First-principles data

[r²SCAN] Pt2Rh3Ti4 (No. 12): mean Bader basin volume V_Bader of Ti = 9.4 Å3, mean Bader basin volume V_Bader of Rh = 18.6 Å3, mean Bader basin volume V_Bader of Pt = 21.1 Å3
[r²SCAN] La2B2C3 (No. 12): mean Bader basin volume V_Bader of La = 21.3 Å3, mean Bader basin volume V_Bader of B = 5.1 Å3, mean Bader basin volume V_Bader of C = 20.5 Å3
[r²SCAN] La2GdMg3Ir2Pd (Amm2): mean Bader basin volume V_Bader of La = 22.7 Å3, mean Bader basin volume V_Bader of Gd = 18.9 Å3, mean Bader basin volume V_Bader of Mg = 7.8 Å3, mean Bader basin volume V_Bader of Ir = 35.8 Å3, mean Bader basin volume V_Bader of Pd = 40.7 Å3
[r2SCAN+rVV10] AgRb6I5 (No. 12): mean Bader basin volume V_Bader of Rb = 31.3 Å3, mean Bader basin volume V_Bader of Ag = 59.7 Å3, mean Bader basin volume V_Bader of I = 64.7 Å3